First-principles data

* rhombohedral SrYBi2 in R-3m, No. 166: r2SCAN+rVV10 plasma frequency 3.16 eV, rms band velocity at the Fermi level 4.75 ×10⁵ m/s, bulk resistivity × electron mean free path 25.4 ×10⁻¹⁶ Ω m², minimum plasma energy ħω_p 2.46 eV, largest principal plasma frequency 3.46 eV, ρ × λ (best axis) 21.0 ×10⁻¹⁶ Ω m²
* orthorhombic Cs3GaTe4 in Imm2, No. 44: r2SCAN+rVV10 plasma frequency 2.28 eV, rms band velocity at the Fermi level 4.66 ×10⁵ m/s, bulk resistivity × electron mean free path 69.6 ×10⁻¹⁶ Ω m², minimum plasma energy ħω_p 0.32 eV, largest principal plasma frequency 3.91 eV, ρ × λ (best axis) 26.3 ×10⁻¹⁶ Ω m²
* tetragonal Ca2Ir3AuGa4 in P-4m2, No. 115: DFT-r2SCAN plasma frequency 4.02 eV, rms band velocity at the Fermi level 5.58 ×10⁵ m/s, bulk resistivity × electron mean free path 17.5 ×10⁻¹⁶ Ω m², minimum plasma energy ħω_p 3.51 eV, largest principal plasma frequency 4.25 eV, ρ × λ (best axis) 15.5 ×10⁻¹⁶ Ω m²
* orthorhombic ScNi5Al7 in Imm2, No. 44: DFT-r2SCAN plasma frequency 2.82 eV, rms band velocity at the Fermi level 3.42 ×10⁵ m/s, bulk resistivity × electron mean free path 23.9 ×10⁻¹⁶ Ω m², minimum plasma energy ħω_p 2.23 eV, largest principal plasma frequency 3.71 eV, ρ × λ (best axis) 15.2 ×10⁻¹⁶ Ω m²
* orthorhombic CuAu5Zn6 in Immm, No. 71: DFT-r2SCAN plasma frequency 8.25 eV, rms band velocity at the Fermi level 13.3 ×10⁵ m/s, bulk resistivity × electron mean free path 9.86 ×10⁻¹⁶ Ω m², minimum plasma energy ħω_p 7.92 eV, largest principal plasma frequency 8.57 eV, ρ × λ (best axis) 9.18 ×10⁻¹⁶ Ω m²
* cubic La6Bi2ON in Fm-3m, No. 225: r2SCAN+rVV10 plasma frequency 4.82 eV, rms band velocity at the Fermi level 5.26 ×10⁵ m/s, bulk resistivity × electron mean free path 11.8 ×10⁻¹⁶ Ω m²
* MnRuPtZn in F-43m: DFT-r2SCAN plasma frequency 3.40 eV, rms band velocity at the Fermi level 3.33 ×10⁵ m/s, bulk resistivity × electron mean free path 15.2 ×10⁻¹⁶ Ω m²
* VPt9Zn2 in P4/mmm: DFT-r2SCAN plasma frequency 4.02 eV, rms band velocity at the Fermi level 3.37 ×10⁵ m/s, bulk resistivity × electron mean free path 11.1 ×10⁻¹⁶ Ω m², minimum plasma energy ħω_p 3.06 eV, largest principal plasma frequency 4.42 eV, ρ × λ (best axis) 9.34 ×10⁻¹⁶ Ω m²
* monoclinic Ni2Pt8Zn in C2/m, No. 12: DFT-r2SCAN plasma frequency 3.41 eV, rms band velocity at the Fermi level 2.74 ×10⁵ m/s, bulk resistivity × electron mean free path 14.0 ×10⁻¹⁶ Ω m², minimum plasma energy ħω_p 3.06 eV, largest principal plasma frequency 3.60 eV, ρ × λ (best axis) 11.2 ×10⁻¹⁶ Ω m²
* tetragonal Zr2VAl in P4/mmm, No. 123: DFT-r2SCAN plasma frequency 3.23 eV, rms band velocity at the Fermi level 3.59 ×10⁵ m/s, bulk resistivity × electron mean free path 18.7 ×10⁻¹⁶ Ω m², minimum plasma energy ħω_p 2.59 eV, largest principal plasma frequency 3.51 eV, ρ × λ (best axis) 16.0 ×10⁻¹⁶ Ω m²
* hexagonal ZrPd3Au3 in P63/m, No. 176: DFT-r2SCAN plasma frequency 2.79 eV, rms band velocity at the Fermi level 3.60 ×10⁵ m/s, bulk resistivity × electron mean free path 24.6 ×10⁻¹⁶ Ω m², minimum plasma energy ħω_p 2.29 eV, largest principal plasma frequency 3.58 eV, ρ × λ (best axis) 17.2 ×10⁻¹⁶ Ω m²
* Mg2IrP in Amm2: DFT-r2SCAN plasma frequency 4.68 eV, rms band velocity at the Fermi level 6.12 ×10⁵ m/s, bulk resistivity × electron mean free path 15.5 ×10⁻¹⁶ Ω m², minimum plasma energy ħω_p 3.94 eV, largest principal plasma frequency 5.70 eV, ρ × λ (best axis) 11.7 ×10⁻¹⁶ Ω m²